Calculated properties

r²SCAN gives a randomly substituted solid solution of Zr5Ge0.75Sb2.25 (space group P63/mcm) a ΔH_f of -0.79 eV per atom.
r2SCAN with HSE06 band edges gives Eu_Y in yttrium molybdate (space group P-421m) an unpaired-spin count for q = 0 of 6 and an unpaired-spin count for q = -1 of 7.
r2SCAN+rVV10 with HSE06 band edges gives V_Sb in CdGaSbS (space group R3m) (remark: further charges may be stable) a (+/−) level relative to the valence band maximum of 0.24 eV and a (+/−) level's depth below the conduction band minimum of 0.67 eV.
r2SCAN with HSE06 band edges predicts that Al_N in Ca3AlN3 (space group P21/c) (4e site (0.34, 0.07, 0.68)) has a zero-phonon line energy E_ZPL for capture of an electron by the defect with charge +4 of 2.08 eV, a relaxation energy for electron capture in charge state +4 of 0.62 eV, a mean phonon energy E_ph for capture of an electron by the +4 charge state of 55 meV, a lower-bound Huang-Rhys factor for capture of an electron by the defect with charge +4 of 11.4, a classical electron capture barrier for charge state +4 of 0.84 eV and a photoluminescence peak energy for radiative recombination of a conduction-band electron with the defect in charge state +4 of 1.45 eV.
r2SCAN+rVV10 predicts that CdI (space group P-3m1) has a monolayer IP of 6.07 eV, a single-layer electron affinity of 3.30 eV, a monolayer thickness excluding van der Waals radii of 5.96 Å, a strain ε of the layer when freed from the bulk of 0.0 %, a bulk layer spacing d of 9.43 Å and a minimum interatomic separation between neighbouring layers of 4.25 Å.
r²SCAN gives the (010) facet of Y2P4O13 (space group C2221) (2 O termination above P2O2) an occupied surface-state energy referenced to the valence band top of 1.03 eV, an energy of the lowest unoccupied surface state below the CBM of 0.15 eV and a mean of the two principal surface stresses (tension positive) of 1.2 N/m.
r2SCAN with HSE06 band edges gives Sb_Sn in Ti3Sn7O20 (space group Cmmm) (Wyckoff position 4l (0, 0.5, 0.1)) a 300 K emission peak width (FWHM) for capture of a VBM hole by the 0 charge state of 0.56 eV.
r²SCAN gives the (100) surface of ErRuSi (space group Pnma) (ending in Er over Ru) a mean of the two principal surface stresses (tension positive) of 2.3 N/m.
r2SCAN with HSE06 band edges gives Fe_Cu in Cu2CdGeTeS3 (space group Cm) a ZPL position for hole capture by a center of charge 0 of 0.92 eV, a Franck–Condon shift for hole capture at charge 0 of 0.11 eV, an emission peak energy for radiative hole capture in charge state 0 of 0.81 eV and a 300 K emission peak width (FWHM) for capture of a VBM hole by the 0 charge state of 0.17 eV.
r²SCAN gives the (0001) surface of ErMg2 (space group P63/mmc) (ending in half a plane of Er over 3 Mg) a WF of 3.13 eV.
r²SCAN predicts that the (100) facet of TiFeP (space group Pnma) (half a plane of Ti termination above Fe) has a WF of 3.51 eV.
r2SCAN+rVV10 with HSE06 band edges gives Sn_Sb in BiSb7Te12 (space group C2/m) (Wyckoff 8j, (x, y, z) = (0.15, 0.38, 0.19), defect E_f minimized over growth conditions) a ΔE_f(q = 0) with the Fermi energy at the VBM of 0.05 eV and a ΔE_f(q = -1) with the Fermi energy at the VBM of 0.05 eV.